First-principles data

| Crystal | Symmetry | Case | Method | Remark | Result |
|---|---|---|---|---|---|
| AlCoMnSi | F$\bar{4}$3m, No. 216 | arsenic atom occupying a silicon lattice site, 1 in every 8 substituted | PBEsol | doubtful | density of states within about 0.4 eV of the Fermi level 0.607 states/eV per atom |
| ScY | P$\bar{6}$m2, No. 187 | neutral vacancy on the yttrium sublattice, 36-atom simulation cell, -2.4% equibiaxial strain parallel to (0001) | PBEsol | - | density of states within about 0.4 eV of the Fermi level 1.721 states/eV per atom |
| Ag$_3$Co$_4$Cu | P$\bar{6}$m2, No. 187 | - | optB86b-vdW | - | density of states within about 0.4 eV of the Fermi level 1.081 states/eV per atom; spin polarisation near the Fermi level -70.71 %; largest spin moment on one atom 1.643 μB |
| TaMoSSe3 | P3m1 | - | optB88-vdW | doubtful | density of states within about 0.4 eV of the Fermi level 0.359 states/eV per atom |
| HfVO4 | Cmmm | neutral Hf-on-V antisite, 24-atom cell | PBE | - | density of states within about 0.4 eV of the Fermi level 0.339 states/eV per atom; spin polarisation near the Fermi level 98.46 %; net spin moment of the cell 3 μB; largest spin moment on one atom 1.000 μB |
| C$_6$Li | P6/mmm, No. 191 | magnesium atom occupying a lithium lattice site, -3% (0001) epitaxial strain, dopant fraction 1/6 | PBE | - | density of states within about 0.4 eV of the Fermi level 0.160 states/eV per atom |
| Hf$_3$Mn$_8$Zr | P3m1, No. 156 | - | r2SCAN | doubtful: a missing or small moment may come from starting with too little spin, or none | density of states within about 0.4 eV of the Fermi level 1.233 states/eV per atom |
| Nb4Se7Te | P3m1 | Ta substituting for Nb (site 4 of 4), 1 in 12 | PBE | doubtful | density of states within about 0.4 eV of the Fermi level 0.727 states/eV per atom |
| ZrTiSe3Te | Pm | Sn substituting for Ti, 1 in 4 | rev-vdW-DF2 | - | density of states within about 0.4 eV of the Fermi level 0.341 states/eV per atom |
| AlAs$_2$Ga$_3$Sb$_2$ | P3m1, No. 156 | - | PBEsol | - | density of states within about 0.4 eV of the Fermi level 0.048 states/eV per atom |
| CdLiSn | P6$_3$/mmc, No. 194 | zinc atom occupying a tin lattice site, 25% Zn-doped | PBE | - | density of states within about 0.4 eV of the Fermi level 0.220 states/eV per atom |
| Ag3In2Sn | P4/mmm | - | r2SCAN | - | density of states within about 0.4 eV of the Fermi level 0.346 states/eV per atom |
| MoSSe$_3$Ti | P3m1, No. 156 | neutral vacancy on the titanium sublattice (next to 6 Se), 36-atom supercell | GFN1-xTB (tight binding) | doubtful: it relaxed to a cell whose proportions differ from the given one's by over 8% | density of states within about 0.4 eV of the Fermi level 0.445 states/eV per atom |
| Al$_2$CuIr | Cmme, No. 67 | biaxially strained by +1.2% in the ordered crystal's own (010) plane | PBE | - | density of states within about 0.4 eV of the Fermi level 0.082 states/eV per atom |
| CN$_5$Zr$_6$ | Cmmm, No. 65 | oxygen atom occupying a nitrogen lattice site (site 3 of 3), 20% O-doped | r2SCAN | - | density of states within about 0.4 eV of the Fermi level 0.336 states/eV per atom |
| N$_3$NbTi$_2$ | P$\bar{3}$m1, No. 164 | - | PBE | - | density of states within about 0.4 eV of the Fermi level 0.440 states/eV per atom |
| CN$_5$Ti$_6$ | P2/m, No. 10 | - | r2SCAN | - | density of states within about 0.4 eV of the Fermi level 0.383 states/eV per atom |
| Ir$_2$Si$_3$ | P$\bar{3}$m1, No. 164 | - | r2SCAN | - | density of states within about 0.4 eV of the Fermi level 0.209 states/eV per atom |
| WSnSe4 | P-6m2 | Sb substituting for Se (next to 3 W), 6.25% Sb | LDA | doubtful: the average over energy may be far from the value at the Fermi level itself, and can even change the other way | density of states within about 0.4 eV of the Fermi level 0.342 states/eV per atom |
| NbSe$_2$ | P6$_3$/mmc, No. 194 | - | optB88-vdW | doubtful | density of states within about 0.4 eV of the Fermi level 0.705 states/eV per atom |
| Ag$_2$AlSbSr | I4mm, No. 107 | barium atom occupying a strontium lattice site, 1 in every 5 substituted | PBEsol | - | density of states within about 0.4 eV of the Fermi level 0.292 states/eV per atom |
| Al$_3$Ir | P6$_3$/mmc, No. 194 | copper atom occupying an aluminum lattice site, 1 in every 36 substituted | PBE | - | density of states within about 0.4 eV of the Fermi level 0.302 states/eV per atom |
| PtSe$_3$TeTi | - | sheet | PBE | doubtful | density of states within about 0.4 eV of the Fermi level 0.225 states/eV per atom |
| Ta2SiGe | Pmm2 | neutral Ta vacancy (next to 4 Ge, 2 Si and 6 Ta), 32-atom cell | r2SCAN | - | density of states within about 0.4 eV of the Fermi level 0.467 states/eV per atom |
| HgPbPt$_{10}$Si$_2$ | Pmmm, No. 47 | - | PBE | doubtful | density of states within about 0.4 eV of the Fermi level 0.426 states/eV per atom |
| As$_4$MgRh$_6$ | P$\bar{6}$m2, No. 187 | platinum atom occupying a rhodium lattice site (4-fold site), 1 in every 18 substituted | PBEsol | - | density of states within about 0.4 eV of the Fermi level 0.460 states/eV per atom |
| Ti4Si3Ge | Fmmm | - | PBE | - | density of states within about 0.4 eV of the Fermi level 0.635 states/eV per atom |
| RuNiAl4 | R-3m | Cu substituting for Ru, 1 in 4 | PBE | - | density of states within about 0.4 eV of the Fermi level 0.459 states/eV per atom |
| GeSiW | Cmmm, No. 65 | neutral vacancy on the tungsten sublattice (next to 4 Ge and 6 Si), 36-atom supercell | PBEsol | - | density of states within about 0.4 eV of the Fermi level 0.168 states/eV per atom |
| Co$_2$Fe$_3$Ni | Cmmm, No. 65 | neutral vacancy on the cobalt sublattice, 24-atom supercell | PBE | - | density of states within about 0.4 eV of the Fermi level 0.919 states/eV per atom; spin polarisation near the Fermi level -65.90 %; net spin moment of the cell 47.57 μB; largest spin moment on one atom 2.787 μB |
| C$_2$GeSi$_3$ | P3m1, No. 156 | arsenic atom occupying a germanium lattice site, 1 in every 4 substituted | r2SCAN | - | density of states within about 0.4 eV of the Fermi level 0.219 states/eV per atom |
| alpha-AlC$_2$Ti$_3$ | - | phosphorus atom occupying a carbon lattice site, 25% P-doped | PW91 | - | density of states within about 0.4 eV of the Fermi level 0.488 states/eV per atom |